Simulation summary

v2-sregTM gives Hf4ZrMn5 (P4/mmm) (spins alternating (110) planes) a density of electronic states g(E) within roughly 0.4 eV on either side of the Fermi level of 1.466 states/eV per atom and a max. atomic spin moment ms of 0.301 μ_B.

optB88-vdW predicts that C6Hf5Ta (C2/m) has a density of electronic states g(E) within roughly 0.4 eV on either side of the Fermi level of 0.174 states/eV per atom.

DFT (PBEsol) predicts that NbVF6 (I4/mmm) (-1% biaxial strain in the (110) plane) has a density of electronic states g(E) within roughly 0.4 eV on either side of the Fermi level of 0.501 states/eV per atom, a max. atomic spin moment ms of 2.211 μ_B, an elastic strain energy of 3.181 meV per atom and an average in-plane stress (tensile positive) of -2.886 GPa.

rVV10 predicts that Pd3TaTeSe7 (Pm) (+1.2% uniaxial strain along [001]) has a density of electronic states g(E) within roughly 0.4 eV on either side of the Fermi level of 0.438 states/eV per atom, an elastic strain energy of 0.388 meV per atom and a uniaxial stress (+ tensile, − compressive) of 0.580 GPa.

DFT (PBEsol) predicts that Ca3RuS6 (R-3c) has a density of electronic states g(E) within roughly 0.4 eV on either side of the Fermi level of 0.617 states/eV per atom.

DFT (r2SCAN) predicts that Al3CoCu8Ti4 (P4/mmm) (at 8 GPa) has a density of electronic states g(E) within roughly 0.4 eV on either side of the Fermi level of 0.536 states/eV per atom, a DOS spin polarization near EF of 3.13 % and a max. atomic spin moment ms of 1.740 μ_B.

r2SCAN+D3(BJ)-ATM predicts that niobium ditelluride (NbTe2) (P-6m2) (-2% uniaxial strain along [1-100]) has a density of electronic states g(E) within roughly 0.4 eV on either side of the Fermi level of 0.745 states/eV per atom.

hybrid DFT (HSE06) predicts that Sc5TiZn6 (Immm) has a density of electronic states g(E) within roughly 0.4 eV on either side of the Fermi level of 0.495 states/eV per atom, a DOS spin polarization near EF of -4.16 % and a max. atomic spin moment ms of 1.460 μ_B.

HSEsol+SOC gives Au8In2PbSb4Sn (Cmmm) (+4.5% shear strain between [100] and [010]) a density of electronic states g(E) within roughly 0.4 eV on either side of the Fermi level of 0.373 states/eV per atom.

DFT (PBEsol) predicts that Zr4HfTaMo2C8 (C2/m) (+1% biaxial strain in the (001) plane) has a density of electronic states g(E) within roughly 0.4 eV on either side of the Fermi level of 0.343 states/eV per atom, an elastic strain energy of 3.894 meV per atom and an average in-plane stress (tensile positive) of 5.413 GPa.

hybrid DFT (HSE06) gives AgAuGa2Te8 (P-1) a density of electronic states g(E) within roughly 0.4 eV on either side of the Fermi level of 0.352 states/eV per atom.

DFT (PBEsol) gives Co6NiRh4Ru (P-1) a density of electronic states g(E) within roughly 0.4 eV on either side of the Fermi level of 1.385 states/eV per atom, a DOS spin polarization near EF of -15.13 % and a max. atomic spin moment ms of 1.735 μ_B.